Computed values

Compound, Symmetry, Case, Method, Remark, Magnetic moment [μ_B/atom]
BaRhAsO6, "P-31c, trigonal", -, DFT-r2SCAN, -, 0.22
CoCrS2Br2, -, 2D form, DFT (LDA), -, 0.50
L21 GdAg2In, -, [110]–[001] shear strain: +6.75%, DFT-r2SCAN, -, 1.81
Mn4Fe2Pd2CoNi3, I4mm, -, DFT-r2SCAN, -, 2.16
PbPr2Sc2O7, I4/mmm, -, GAM, -, 0.33
MoCo4Pt intermetallic, "F-43m, cubic", -, DFT-PBEsol, -, 0.47
Ca3Fe2O5Br2, "I4/mmm, tetragonal", under biaxial strain of -4.5% in the (001) plane, OFR2, -, 0.58
Ba2CoB2O6, "R-3m, rhombohedral", "ε_biax = +3.6% in the (0001) plane, all other strains zero", mBEEF, -, 0.27
Y2FeAu intermetallic, "P4/mmm, tetragonal", under biaxial strain of -1.5% in the (001) plane, LDA+SOC, doubtful, 0.00
ReAu3Cu intermetallic, "C2/c, monoclinic", "ε_biax = -3% in the (100) plane, all other strains zero", DFT-PBEsol, -, 0.00
iron iridium manganese silicide Fe4IrMnSi2, "P-4m2, tetragonal", -, DFT-PBEsol, -, 1.03
lithium nickel bromide Li2NiBr5, "Cm, monoclinic", under biaxial strain of +1.6% in the (010) plane, DFT-HSE06, -, 0.00